First-principles data

AgPbBi (#12); r²SCAN (remark: doubtful: the cells may differ in a second way, such as a distortion that only some of them made, so their differences needn't come from the stated change); Pb-site bond length averaged over the 8 nearest neighbours: 3.263 angstrom